Within r²SCAN, an O vacancy with added 2 F near the interface of amorphous SiO2 on amorphous InGaZnO4 (model 2) (5.7 Å into the amorphous SiO2 from interface 2) (remark: one site in one model; not checked against measurements) is found to have a passivation reaction energy referenced to F2 molecules, with the Fermi level at mid-gap of amorphous InGaZnO4 (negative = exothermic) of -8.55 eV and a reaction energy of defect + 2 HF → passivated defect + H2 (negative if exothermic), Fermi level at mid-gap of amorphous InGaZnO4 of -2.91 eV.